| crystal | space group | theory | result |
|---|---|---|---|
| CrSeBr | #156 | r2SCAN+rVV10 | V$_{zz}$ at the Cr nucleus -0.143 ×10²¹ V/m²; asymmetry parameter η of the Cr EFG tensor 0.00; magnitude of e²qQ/h at the Cr site 0.519 MHz; highest-frequency Cr NQR line 0.260 MHz; V$_{zz}$ at the Se nucleus -9.16 ×10²¹ V/m²; asymmetry parameter η of the Se EFG tensor 0.00 |
| RbSrBiCl$_{6}$ | #163 | r2SCAN+rVV10 | V$_{zz}$ at the Cl nucleus 8.51 ×10²¹ V/m²; asymmetry parameter η of the Cl EFG tensor 0.34; magnitude of e²qQ/h at the Cl site 16.8 MHz; highest-frequency Cl NQR line 8.56 MHz |
| C$_{15}$H$_{10}$N$_{2}$OS | #2 | r2SCAN+rVV10 | V$_{zz}$ at the O nucleus 17.1 ×10²¹ V/m²; asymmetry parameter η of the O EFG tensor 0.71; magnitude of e²qQ/h at the O site 10.6 MHz; highest-frequency O NQR line 2.95 MHz; V$_{zz}$ at the S nucleus -22.0 ×10²¹ V/m²; asymmetry parameter η of the S EFG tensor 0.84 |
| MnNi2AuN | P4/mmm | r²SCAN | V$_{zz}$ at the Mn nucleus -7.90 ×10²¹ V/m²; asymmetry parameter η of the Mn EFG tensor 0.01; magnitude of e²qQ/h at the Mn site 63.0 MHz; highest-frequency Mn NQR line 18.9 MHz; V$_{zz}$ at the Ni nucleus 3.87 ×10²¹ V/m²; asymmetry parameter η of the Ni EFG tensor 0.15 |
| C9H6CoN6O2 | C2/m | r2SCAN+rVV10 | V$_{zz}$ at the Co nucleus 10.6 ×10²¹ V/m²; asymmetry parameter η of the Co EFG tensor 0.51; magnitude of e²qQ/h at the Co site 108 MHz; highest-frequency Co NQR line 22.5 MHz; V$_{zz}$ at the O nucleus -12.7 ×10²¹ V/m²; asymmetry parameter η of the O EFG tensor 0.66 |
| brannerite-type ZnV$_{2}$O$_{6}$ | - | r²SCAN | V$_{zz}$ at the Zn nucleus -8.20 ×10²¹ V/m²; asymmetry parameter η of the Zn EFG tensor 0.49; magnitude of e²qQ/h at the Zn site 24.2 MHz; highest-frequency Zn NQR line 6.95 MHz; V$_{zz}$ at the V nucleus 5.19 ×10²¹ V/m²; asymmetry parameter η of the V EFG tensor 0.43 |
| HfCo8Zn3 | P3m1 | r²SCAN | V$_{zz}$ at the Hf nucleus -4.88 ×10²¹ V/m²; asymmetry parameter η of the Hf EFG tensor 0.00; magnitude of e²qQ/h at the Hf site 398 MHz; highest-frequency Hf NQR line 85.2 MHz |
| Fe3Si | P63/mmc | r²SCAN | V$_{zz}$ at the Fe nucleus 2.59 ×10²¹ V/m²; asymmetry parameter η of the Fe EFG tensor 0.22; V$_{zz}$ at the Si nucleus -0.44 ×10²¹ V/m²; asymmetry parameter η of the Si EFG tensor 0.00 |
| Pd$_{2}$PtSn$_{4}$ | #166 | r²SCAN | V$_{zz}$ at the Pd nucleus -4.69 ×10²¹ V/m²; asymmetry parameter η of the Pd EFG tensor 0.00; magnitude of e²qQ/h at the Pd site 74.8 MHz; highest-frequency Pd NQR line 22.4 MHz |
| LaTiNbO$_{6}$ | #33 | r²SCAN | V$_{zz}$ at the La nucleus 16.0 ×10²¹ V/m²; asymmetry parameter η of the La EFG tensor 0.07; magnitude of e²qQ/h at the La site 79.6 MHz; highest-frequency La NQR line 17.1 MHz; V$_{zz}$ at the Ti nucleus 1.93 ×10²¹ V/m²; asymmetry parameter η of the Ti EFG tensor 0.72 |
| ZrTi4 | I4/m | r²SCAN | V$_{zz}$ at the Zr nucleus -0.62 ×10²¹ V/m²; asymmetry parameter η of the Zr EFG tensor 0.00; magnitude of e²qQ/h at the Zr site 2.62 MHz; highest-frequency Zr NQR line 0.786 MHz; V$_{zz}$ at the Ti nucleus 1.11 ×10²¹ V/m²; asymmetry parameter η of the Ti EFG tensor 0.77 |
| HfTaMo6 | Amm2 | r²SCAN | V$_{zz}$ at the Hf nucleus -4.44 ×10²¹ V/m²; asymmetry parameter η of the Hf EFG tensor 0.02; magnitude of e²qQ/h at the Hf site 362 MHz; highest-frequency Hf NQR line 77.5 MHz; V$_{zz}$ at the Ta nucleus 1.72 ×10²¹ V/m²; asymmetry parameter η of the Ta EFG tensor 0.92 |
| Ti$_{2}$Ni$_{2}$AlSb | #122 | r²SCAN | V$_{zz}$ at the Sb nucleus 2.48 ×10²¹ V/m²; asymmetry parameter η of the Sb EFG tensor 0.00; magnitude of e²qQ/h at the Sb site 32.5 MHz; highest-frequency Sb NQR line 9.75 MHz |
| MnCoAl$_{12}$ | #38 | r²SCAN | V$_{zz}$ at the Mn nucleus -1.41 ×10²¹ V/m²; asymmetry parameter η of the Mn EFG tensor 0.77; magnitude of e²qQ/h at the Mn site 11.2 MHz; highest-frequency Mn NQR line 3.09 MHz; V$_{zz}$ at the Co nucleus 1.53 ×10²¹ V/m²; asymmetry parameter η of the Co EFG tensor 0.91 |
| GaIrSe3 | Pnma | r²SCAN | V$_{zz}$ at the Ga nucleus 1.84 ×10²¹ V/m²; asymmetry parameter η of the Ga EFG tensor 0.72; magnitude of e²qQ/h at the Ga site 7.59 MHz; highest-frequency Ga NQR line 4.11 MHz |
| Mn$_{2}$Sn | #194 | r²SCAN | V$_{zz}$ at the Sn nucleus -3.06 ×10²¹ V/m²; asymmetry parameter η of the Sn EFG tensor 0.30 |
| Sr$_{3}$Fe$_{3}$SbSi$_{2}$O$_{14}$ | #150 | r2SCAN+U | V$_{zz}$ at the Sb nucleus -3.00 ×10²¹ V/m²; asymmetry parameter η of the Sb EFG tensor 0.04; magnitude of e²qQ/h at the Sb site 39.4 MHz; highest-frequency Sb NQR line 11.8 MHz; V$_{zz}$ at the Si nucleus -2.74 ×10²¹ V/m²; asymmetry parameter η of the Si EFG tensor 0.00 |
| arsenopyrite-type CoSb$_{2}$ | - | r²SCAN | V$_{zz}$ at the Co nucleus -2.92 ×10²¹ V/m²; asymmetry parameter η of the Co EFG tensor 0.81; magnitude of e²qQ/h at the Co site 29.6 MHz; highest-frequency Co NQR line 5.91 MHz |
| Tl$_{2}$ScInBr$_{6}$ | #148 | r2SCAN+rVV10 | V$_{zz}$ at the In nucleus 3.43 ×10²¹ V/m²; asymmetry parameter η of the In EFG tensor 0.00; magnitude of e²qQ/h at the In site 64.0 MHz; highest-frequency In NQR line 10.7 MHz; V$_{zz}$ at the Br nucleus 10.5 ×10²¹ V/m²; asymmetry parameter η of the Br EFG tensor 0.21 |
| C4H11Br2N | Pnma | r2SCAN+rVV10 | V$_{zz}$ at the N nucleus 1.03 ×10²¹ V/m²; asymmetry parameter η of the N EFG tensor 0.18; magnitude of e²qQ/h at the N site 0.509 MHz; highest-frequency N NQR line 0.404 MHz |
| Ag14Sn2Se9 | P-1 | r²SCAN | V$_{zz}$ at the Sn nucleus -9.88 ×10²¹ V/m²; asymmetry parameter η of the Sn EFG tensor 0.76 |
| BaMgB2O5 | P21/c | r²SCAN | V$_{zz}$ at the Ba nucleus 10.7 ×10²¹ V/m²; asymmetry parameter η of the Ba EFG tensor 0.80; magnitude of e²qQ/h at the Ba site 61.3 MHz; highest-frequency Ba NQR line 33.8 MHz; V$_{zz}$ at the Mg nucleus 1.90 ×10²¹ V/m²; asymmetry parameter η of the Mg EFG tensor 0.46 |
| NiSnSe$_{4}$ | #12 | r2SCAN+rVV10 | V$_{zz}$ at the Ni nucleus -1.66 ×10²¹ V/m²; asymmetry parameter η of the Ni EFG tensor 0.37; magnitude of e²qQ/h at the Ni site 6.51 MHz; highest-frequency Ni NQR line 3.33 MHz; V$_{zz}$ at the Sn nucleus -2.54 ×10²¹ V/m²; asymmetry parameter η of the Sn EFG tensor 0.32 |
| Tb$_{6}$FeSb$_{2}$ | #189 | r2SCAN+rVV10 | V$_{zz}$ at the Fe nucleus -1.19 ×10²¹ V/m²; asymmetry parameter η of the Fe EFG tensor 0.00; V$_{zz}$ at the Sb nucleus -2.01 ×10²¹ V/m²; asymmetry parameter η of the Sb EFG tensor 0.00; magnitude of e²qQ/h at the Sb site 26.4 MHz; highest-frequency Sb NQR line 7.92 MHz |
| Cu$_{2}$CrTe$_{4}$ | #121 | r2SCAN+rVV10 | V$_{zz}$ at the Cu nucleus -1.77 ×10²¹ V/m²; asymmetry parameter η of the Cu EFG tensor 0.32; magnitude of e²qQ/h at the Cu site 9.40 MHz; highest-frequency Cu NQR line 4.78 MHz; V$_{zz}$ at the Cr nucleus 0.97 ×10²¹ V/m²; asymmetry parameter η of the Cr EFG tensor 0.26 |
| LaNiCuAs$_{2}$ | #119 | r²SCAN | V$_{zz}$ at the As nucleus 9.59 ×10²¹ V/m²; asymmetry parameter η of the As EFG tensor 0.10; magnitude of e²qQ/h at the As site 72.1 MHz; highest-frequency As NQR line 36.1 MHz |
| La$_{5}$SbTe$_{5}$ | #12 | r2SCAN+rVV10 | V$_{zz}$ at the Sb nucleus 2.16 ×10²¹ V/m²; asymmetry parameter η of the Sb EFG tensor 0.32; magnitude of e²qQ/h at the Sb site 28.4 MHz; highest-frequency Sb NQR line 8.34 MHz |
| BaDy$_{2}$CoO$_{5}$ | #71 | r2SCAN+U | V$_{zz}$ at the Ba nucleus -9.81 ×10²¹ V/m²; asymmetry parameter η of the Ba EFG tensor 0.49; magnitude of e²qQ/h at the Ba site 56.0 MHz; highest-frequency Ba NQR line 29.1 MHz; V$_{zz}$ at the Co nucleus 13.1 ×10²¹ V/m²; asymmetry parameter η of the Co EFG tensor 0.19 |
| LuYV$_{2}$O$_{8}$ | #119 | r²SCAN | V$_{zz}$ at the Lu nucleus 10.3 ×10²¹ V/m²; asymmetry parameter η of the Lu EFG tensor 0.00; magnitude of e²qQ/h at the Lu site 869 MHz; highest-frequency Lu NQR line 186 MHz; V$_{zz}$ at the Y nucleus 5.41 ×10²¹ V/m²; asymmetry parameter η of the Y EFG tensor 0.00 |
| Ca$_{3}$Pd$_{4}$Ga$_{4}$ | #217 | r²SCAN | V$_{zz}$ at the Ca nucleus -5.52 ×10²¹ V/m²; asymmetry parameter η of the Ca EFG tensor 0.00; magnitude of e²qQ/h at the Ca site 5.45 MHz; highest-frequency Ca NQR line 1.17 MHz; V$_{zz}$ at the Pd nucleus -1.51 ×10²¹ V/m²; asymmetry parameter η of the Pd EFG tensor 0.00 |
| SmNi2P2 | I4/mmm | r²SCAN | V$_{zz}$ at the Ni nucleus 1.40 ×10²¹ V/m²; asymmetry parameter η of the Ni EFG tensor 0.00; magnitude of e²qQ/h at the Ni site 5.48 MHz; highest-frequency Ni NQR line 2.74 MHz; V$_{zz}$ at the P nucleus 6.85 ×10²¹ V/m²; asymmetry parameter η of the P EFG tensor 0.00 |
| VO(AsO4) | Pnma | r²SCAN | V$_{zz}$ at the V nucleus 1.23 ×10²¹ V/m²; asymmetry parameter η of the V EFG tensor 0.27; magnitude of e²qQ/h at the V site 1.55 MHz; highest-frequency V NQR line 0.330 MHz; V$_{zz}$ at the As nucleus -2.95 ×10²¹ V/m²; asymmetry parameter η of the As EFG tensor 0.94 |